Computed values

| compound | symmetry | system | functional | remark | result |
|---|---|---|---|---|---|
| CrRh4 | I4/m | (110) surface, 4.2 Å film | SevenNet-l3i5 (machine-learned potential) | - | surface formation energy 2.07 J m⁻² |
| hexagonal Zn₄Sc₃Si₂(101̄0) slab | P6̄2m, No. 189 | slab thickness = 16.7 Å | HISS | doubtful: it includes the strain energy of another functional's geometry | surface formation energy 1.60 J m⁻² |
| monoclinic CoBa₂B₂O₆(1 0 0) slab | C2/m, No. 12 | slab thickness = 12.5 Å | r2SCAN meta-GGA | not the ground state | surface formation energy 0.75 J m⁻² |
| trigonal CrCdTlCl₆(112̄0) slab | P312, No. 149 | slab thickness = 9.7 Å | GGA-PBEsol | - | maximum local spin moment 2.719 Bohr magnetons |
| tetragonal GaIn₃Mg₄Ba₂ | P4̄m2, No. 115 | neutral boron at an interstitial site (Bᵢ), 30-atom simulation cell, with respect to the elemental phases | mBEEF | doubtful: it includes the strain energy of another functional's geometry | formation energy 1.54 eV |
| Nb5Cr4Fe | P4/mmm | - | PET-OMat-S (machine-learned potential) | - | C44 31.20 GPa; ν_VRH 0.381; polycrystalline P-wave velocity 5.632 km/s; polycrystalline shear wave velocity 2.472 km/s; Debye temperature from elastic constants 338.2 K |
| TiNi2Cu | Pmmn | Nb substituting for Ti, 1 in 8 | PET-OMat-S (machine-learned potential) | - | energy of substitution 0.68 eV |
| Ba2AgAuAs2 | P-6m2 | neutral Ag vacancy, 24-atom cell, from the pure elements | optB88-vdW | doubtful: it includes the strain energy of another functional's geometry | formation energy 0.44 eV |
| hexagonal IrRu₉ | P6̄m2, No. 187 | gold substitutional on ruthenium (Au_Ru) (site 3 of 5), 2.78% Au-doped | SCAN+rVV10 | doubtful: the average over energy may be far from the value at the Fermi level itself, and can even change the other way | N(E) within ~0.4 eV of EF 0.797 states/eV per atom |
| trigonal InGeTe₃ | P3̄1m, No. 162 | - | r2SCAN+rVV10 | - | mean atomic volume 32.0 Å³ per atom |
| orthorhombic AgPd₅Ca₆ | Cmmm, No. 65 | neutral calcium vacancy (V_Ca) (next to 2 Ag, 6 Ca and 6 Pd), 36-atom simulation cell, with respect to the elemental phases | GGA-PBEsol | - | formation energy 1.57 eV |
| rhombohedral Ge₂STe(112̄0) slab | R3m, No. 160 | slab thickness = 8.0 Å | GGA-PBEsol | - | surface formation energy 0.28 J m⁻² |
| tetragonal Sc₂Y₂Ge₂N | I4/mmm, No. 139 | - | GGA-PBEsol | - | N(E) within ~0.2 eV of EF 0.791 states/eV per atom; Voigt–Reuss–Hill shear modulus 66.53 GPa; Hill-averaged Young's modulus 163.6 GPa; C11 216.0 GPa; C12 53.16 GPa; C13 44.39 GPa |
| hexagonal NbB₂ | - | gold substitutional on niobium (Au_Nb), 1/8 substitution | DFT-LDA | - | N(E) within ~0.4 eV of EF 0.326 states/eV per atom |
| triclinic Al₅Zn₂Ti | P1̄, No. 2 | - | r2SCAN meta-GGA | - | N(E) within ~0.4 eV of EF 0.322 states/eV per atom |
| tetragonal W₅Ta₂Ti | I4/mmm, No. 139 | neutral tungsten vacancy (V_W) (next to 8 W), 32-atom simulation cell, with respect to the elemental phases | HSE06 hybrid DFT | doubtful: it includes the strain energy of another functional's geometry | formation energy 5.47 eV |
| tetragonal Zn₃AuPt₂(1 1 0) slab | P4/mmm, No. 123 | slab thickness = 8.0 Å | r2SCAN+SOC | doubtful: it includes the strain energy of another functional's geometry | surface formation energy 1.52 J m⁻² |
| tetragonal GaFeZr₄(1 1 0) slab | P4/mcc, No. 124 | slab thickness = 4.6 Å | GGA-PBEsol | - | surface formation energy 1.82 J m⁻² |
| tetragonal Cu₈Ir | I4/mmm, No. 139 | neutral iridium-on-copper antisite (Ir_Cu) (next to 11 Cu and 1 Ir), 27-atom supercell | vdW-DF2 | - | N(E) within ~0.4 eV of EF 0.542 states/eV per atom |
| hexagonal InHf₃N₂ | P6₃/mmc, No. 194 | iron substitutional on indium (Fe_In), 1/6 substitution | GGA-PBEsol | - | N(E) within ~0.4 eV of EF 0.449 states/eV per atom; DOS spin polarization near EF 8.30 %; net magnetic moment of the simulation cell (spin only) 2.221 Bohr magnetons; maximum local spin moment 2.525 Bohr magnetons |
| monoclinic RhRu₅(0 1 0) slab | Cm, No. 8 | slab thickness = 4.0 Å | r2SCAN meta-GGA | - | work function 4.45 eV |
| SnGe4Si | Cm | - | HSE06 hybrid DFT | - | enthalpy of formation 0.05 eV per atom |
| ilmenite-type ZnGeO3 | R-3 | Au substituting for Ge, 1 in 8 | DFT-LDA | - | net magnetic moment of the simulation cell (spin only) 1 Bohr magnetons; maximum local spin moment 0.353 Bohr magnetons |
| tetragonal AlCu₂Sc₃(1 0 1) slab | P4/mmm, No. 123 | slab thickness = 12.3 Å | GGA-PBEsol | - | work function 3.63 eV |